formula & case & theory & remark & result \\
\hline
borophosphosilicate glass (BPSG) with 3 B and 2 P atoms per 14 Si atoms (Si28B6P4O75 cell) & reaction P=O + H2O → P(OH)-OH of one molecule with one P=O bond, selected typical bond: 1.45 Å, bonds from target P to O: 1.45, 1.56, 1.57 and 1.61 Å, coordination of the double-bond O: 1 P & r2SCAN+rVV10 & the glass is a bond-switching model & zero-point correction to the energy of the molecule beside the bond before it reacts (relative to the free gas and the empty glass) 0.11 eV; zero-point correction to the transition-state energy (relative to the free gas and the empty glass) 0.00 eV; zero-point correction to the reaction energy (from the free gas and the empty glass) 0.15 eV \\
densified a-SiO2 & reaction Si-O + HF → Si-F + H-O of one molecule with one Si-O bond, attack at the Si of one SiO4 unit, 1.62 Å bond taken as typical, leaving O shared by 2 Si with a bridging angle of 139° & r2SCAN+rVV10 & the glass is a bond-switching model & zero-point correction to the energy of the molecule beside the bond before it reacts (relative to the free gas and the empty glass) 0.08 eV \\